First-principles data

crystal & symmetry & functional & remark & result \\
\hline
Na2MnPa2Se6 & C2/m & r²SCAN+rVV10 shifted to the HSE06 gap & - & calculated blueshift of the absorption onset from the bandgap 0.11 eV; direct absorption coefficient at 589 nm 0.56 per μm; η$_{max}$ of an ideal 0.5 μm thick solar cell (direct transitions only) 18.4 % \\
BaBr4 & P-1 & r²SCAN+rVV10 shifted to the HSE06 gap & - & calculated blueshift of the absorption onset from the bandgap 0.26 eV \\
Li$_3$Co$_2$Fe$_2$O$_8$ & P$\bar{1}$, no. 2 & r²SCAN+U shifted to the HSE06 gap & - & calculated blueshift of the absorption onset from the bandgap 0.11 eV; lowest photon energy with direct absorption coefficient α$_{dir}$ ≥ 10 μm⁻¹ 2.90 eV; direct absorption coefficient at 589 nm 0.00 per μm; η$_{max}$ of an ideal 0.5 μm thick solar cell (direct transitions only) 10.0 % \\
Ba$_5$TaN$_4$F$_2$ & Amm2, no. 38 & r²SCAN shifted to the HSE06 gap & - & calculated blueshift of the absorption onset from the bandgap 0.23 eV; lowest photon energy with direct absorption coefficient α$_{dir}$ ≥ 10 μm⁻¹ 1.23 eV; direct absorption coefficient at 589 nm 4.0 per μm; η$_{max}$ of an ideal 0.5 μm thick solar cell (direct transitions only) 24.2 % \\
CeBr$_2$ & R3m, no. 160 & r²SCAN+rVV10 shifted to the HSE06 gap & - & calculated blueshift of the absorption onset from the bandgap 0.45 eV; lowest photon energy with direct absorption coefficient α$_{dir}$ ≥ 10 μm⁻¹ 1.72 eV; direct absorption coefficient at 589 nm 21 per μm; η$_{max}$ of an ideal 0.5 μm thick solar cell (direct transitions only) 19.9 % \\
Tl$_2$VCl$_6$ & I4/mmm, no. 139 & r²SCAN+U+rVV10 shifted to the HSE06 gap & - & calculated blueshift of the absorption onset from the bandgap 0.09 eV; lowest photon energy with direct absorption coefficient α$_{dir}$ ≥ 10 μm⁻¹ 2.58 eV; direct absorption coefficient at 589 nm 4.9 per μm; η$_{max}$ of an ideal 0.5 μm thick solar cell (direct transitions only) 23.1 % \\
ThCr2Si2-type RbCo$_2$Se$_2$ & - & r²SCAN shifted to the HSE06 gap & - & calculated blueshift of the absorption onset from the bandgap 0.12 eV; lowest photon energy with direct absorption coefficient α$_{dir}$ ≥ 10 μm⁻¹ 1.85 eV; direct absorption coefficient at 589 nm 28 per μm; η$_{max}$ of an ideal 0.5 μm thick solar cell (direct transitions only) 28.4 % \\
Ca$_5$NbN$_4$F$_2$ & Amm2, no. 38 & r²SCAN shifted to the HSE06 gap & - & calculated blueshift of the absorption onset from the bandgap 0.23 eV; lowest photon energy with direct absorption coefficient α$_{dir}$ ≥ 10 μm⁻¹ 1.56 eV; direct absorption coefficient at 589 nm 4.7 per μm; η$_{max}$ of an ideal 0.5 μm thick solar cell (direct transitions only) 24.6 % \\
Li$_2$LaPuSe$_4$ & P2/m, no. 10 & r²SCAN+rVV10 shifted to the HSE06 gap & - & calculated blueshift of the absorption onset from the bandgap 0.15 eV \\
Cs$_2$PtC$_2$ & P$\bar{3}$m1, no. 164 & r²SCAN shifted to the HSE06 gap with spin–orbit coupling & - & calculated blueshift of the absorption onset from the bandgap 0.16 eV; direct absorption coefficient at 589 nm 16 per μm \\
Tl$_2$Ce$_2$PaS$_6$ & C2/m, no. 12 & r²SCAN+rVV10 shifted to the HSE06 gap & - & calculated blueshift of the absorption onset from the bandgap 0.06 eV; lowest photon energy with direct absorption coefficient α$_{dir}$ ≥ 10 μm⁻¹ 2.67 eV; direct absorption coefficient at 589 nm 0.27 per μm; η$_{max}$ of an ideal 0.5 μm thick solar cell (direct transitions only) 19.0 % \\
BaPr2FeS5 & I4/mcm & r²SCAN shifted to the HSE06 gap & 4f levels left out & calculated blueshift of the absorption onset from the bandgap 0.12 eV; lowest photon energy with direct absorption coefficient α$_{dir}$ ≥ 10 μm⁻¹ 1.78 eV; direct absorption coefficient at 589 nm 48 per μm; η$_{max}$ of an ideal 0.5 μm thick solar cell (direct transitions only) 25.6 % \\
Ca$_3$C$_3$Se & Cmmm, no. 65 & r²SCAN shifted to the HSE06 gap & - & calculated blueshift of the absorption onset from the bandgap 0.14 eV; direct absorption coefficient at 589 nm 4.0 per μm \\
SrBiCuS$_3$ & Cmcm, no. 63 & r²SCAN shifted to the HSE06 gap with spin–orbit coupling & - & calculated blueshift of the absorption onset from the bandgap 0.30 eV; η$_{max}$ of an ideal 0.5 μm thick solar cell (direct transitions only) 22.3 % \\
Rb$_2$Fe$_2$Br$_7$ & P1, no. 1 & r²SCAN+U+rVV10 shifted to the HSE06 gap & - & calculated blueshift of the absorption onset from the bandgap 0.02 eV; lowest photon energy with direct absorption coefficient α$_{dir}$ ≥ 10 μm⁻¹ 3.29 eV; direct absorption coefficient at 589 nm 0.11 per μm; η$_{max}$ of an ideal 0.5 μm thick solar cell (direct transitions only) 18.4 % \\
Rb$_6$Co$_3$Cl$_{14}$ & P1, no. 1 & r²SCAN+U+rVV10 shifted to the HSE06 gap & - & calculated blueshift of the absorption onset from the bandgap 0.43 eV; lowest photon energy with direct absorption coefficient α$_{dir}$ ≥ 10 μm⁻¹ 3.04 eV; direct absorption coefficient at 589 nm 2.2 per μm; η$_{max}$ of an ideal 0.5 μm thick solar cell (direct transitions only) 17.1 % \\